Simulation summary

Formula	Case	Theory	Remark	Result
Ir(111), with a quarter layer of O in fcc hollows (2×2)	C atom (bonded to 3 H and N; one of 8 alike) of intact adsorbed Zr(NMe2)4, coverage 0.98 per nm²	PBEsol ΔSCF on r2SCAN+rVV10 geometries	its lab check passed, but had no case like this	core-level C 1s binding energy (from the Fermi level, calibrated to one measured line) 284.41 eV
clean Si(111)-2×2 with adatoms	band of the Si-Si stretch of SiH3 bonded to Si (mixed with the motion of the slab's own bonds; one mode per cell) at the reacting site after the step SiH4(g) → SiH3* + H* (at an adatom and the nearest rest atom (bare Si and bare Si)), cell area 1.5 nm²	DFT-PBEsol	not checked against measurements; the product may have lower forms; rough, from few k-points	infrared intensity (per cell, summed over both in-plane directions) 0.0 km/mol